| crystal | space group | method | result | measured |
|---|---|---|---|---|
| YTiIr₂Ga | I4̄m2 | r2SCAN | colour parameter L* 77; CIE 1976 a* coordinate -6; b* value 0.00; C*_ab 6 | - |
| K3NpSb2Se6 | C2/m | r²SCAN+rVV10 | n(K 3p) per atom summed over filled states 6.0; centre of gravity of the occupied K 3p states with respect to the top of the valence band -14.31 eV; n(Np 6d) per atom summed over filled states 1.9; n(Np 5f) per atom summed over filled states 4.2; centre of gravity of the occupied Np 5f states with respect to the top of the valence band -0.31 eV; n(Sb 5s) per atom summed over filled states 2.0 | - |
| MgNiO₃ | R3̄ | HSE06 | computed minimum direct energy gap 3.15 eV; computed band gap with SOC 3.12 eV | - |
| wurtzite AlN | P6₃mc | GW (G0W0@r²SCAN) | computed bandgap 6.36 eV | band gap 6.2 eV (2H, 300 K) |
| ZnTeO3 | Pbca | r2SCAN | B/G ratio 2.05; longitudinal wave speed c_L 4.12 km/s; shear wave velocity 2.24 km/s; Debye sound velocity v_D 2.50 km/s; Debye temperature (Θ_D) 305 K; minimum lattice contribution to the thermal conductivity 0.81 W/mK | - |
| K₂RaPb₄ | C2/c | r2SCAN | computed bandgap 0.00 eV | - |
| Mg4RhAg2 | R-3m | r2SCAN | computed bandgap 0.00 eV | - |
| C₁₀H₁₆Cl₂N₂O₄ | P2₁/c | r²SCAN+rVV10 | energy separation between the two highest valence bands 0.00 eV | - |
| GdLuO₃ | Pnma | HSE06 | computed minimum direct energy gap 6.08 eV | - |
| SrGa₂(SeO₃)₄ | P1̄ | r2SCAN | ⟨q_Bader⟩(Sr) 1.72 e; ⟨q_Bader⟩(Ga) 2.06 e; ⟨q_Bader⟩(Se) 2.08 e; ⟨q_Bader⟩(O) -1.18 e | - |
| NaAg2RhF8 | P-1 | r2SCAN | E above hull 32 meV/atom; E_coh per atom 3.38 eV atom⁻¹; density ρ 4.67 g/cc | - |
| Sc₄FeGa₁₂ | Im3̄m | r2SCAN | minimum iron–gallium bond distance d_min 2.37 Å; shortest Ga–Ga distance 2.72 Å; minimum scandium–gallium bond distance d_min 2.93 Å | - |